First-principles data

r2SCAN0 run on La2O6PbTi (space group No. 146), Bi incorporated on the Pb sublattice (BiPb), 1 in 4 finished: theoretical energy gap between occupied and unoccupied states = 2.780 eV, net spin magnetic moment per cell = 1 μ_B, largest on-site spin moment = 0.176 μ_B
BEEF-vdW run on Hf2Zr4TiN7 (space group Cm) finished: N(E) within ~0.4 eV of EF = 0.350 states/eV per atom
DFT-HSE06 run on BaLi2SSe3Si (space group No. 8), Cl incorporated on the S sublattice (ClS), 1 in 8 finished: theoretical largest energy gap near the Fermi level = 1.518 eV, theoretical energy gap between occupied and unoccupied states = 1.518 eV, net spin magnetic moment per cell = 1 μ_B, largest on-site spin moment = 0.301 μ_B
HISS+SOC run on Ga2In2PSb3 (11-20) surface (space group No. 156), 8.7 Å film finished: ionization potential = 5.25 eV
HSEsol run on M'-LuTaO4 (space group P2/c), Au substituting for Ta, 1 in 4 finished: theoretical energy gap between occupied and unoccupied states = 3.085 eV
DFT-PBEsol run on Co3MoNi4 (space group No. 139) finished: single-crystal elastic constant C13 = 192.7 GPa, single-crystal elastic constant C33 = 338.6 GPa, single-crystal elastic constant C44 = 154.7 GPa, largest on-site spin moment = 1.720 μ_B, isotropic Poisson ratio (VRH) = 0.299, longitudinal acoustic velocity (polycrystalline average) = 6.429 km/s
DFT-PBEsol run on Na6OTe2 (space group No. 164), neutral Te vacancy (VTe), 27-atom cell, from the pure elements finished: defect formation energy = 3.57 eV
DFT-HSE06 run on C3N3V2Zr4 (space group No. 156), neutral N vacancy (Vac_{N}) (next to 6 V), 36-atom cell finished: N(E) within ~0.4 eV of EF = 0.217 states/eV per atom, DOS spin polarization near EF = 13.12 %, net spin magnetic moment per cell = 4.673 μ_B, largest on-site spin moment = 1.735 μ_B
DFT-r2SCAN run on Al6CoNi4Rh (space group No. 25), neutral Ni vacancy (VNi) (site 2 of 4), 24-atom cell finished: average outward breathing displacement of the defect's nearest neighbours = -0.059 angstrom, maximum host-atom displacement Δr_max = 0.085 angstrom
DFT-r2SCAN run on GeNiZr (10-10) surface (space group No. 186), 14.1 Å film finished: E_vac − EF = 4.80 eV
DFT-HSE06 run on tin sesquiselenide (Sn2Se3) (space group No. 167), (0001) surface plane, 6.5 Å film (remark: doubtful: this k-mesh is coarse for a metal) finished: ionization potential = 5.35 eV
DFT-r2SCAN run on Al2Ti2GeO9 (space group C2/m), N substituting for O (site 1 of 7), 1 in 18 finished: substitutional energy = 4.67 eV